First-principles data

crystal, system, method, remark, net areal density of Ru atoms added per cycle at 200 °C [atoms/nm²], net areal density of Ru atoms added per cycle at 300 °C [atoms/nm²], net areal density of Ru atoms added per cycle at 400 °C [atoms/nm²]
"thermal ALD of Ru on Ru(0001) from Ru(acac)3, then chd", "doses: 10 Pa for 2 s then 100 Pa for 10 s, with 5 s purges, acac: acetylacetonate, chd: 1,3-cyclohexadiene", a mean-field microkinetic model on RPBE//rev-vdW-DF2 (worse than guessing on published processes), "this model missed its lab check; the model has no sink for the precursor's carbon, so any that stays limits growth; no growth of Ru, with solid C favoured; that may be false, as this functional puts deposition too far uphill", 0.00, 0.00, 0.00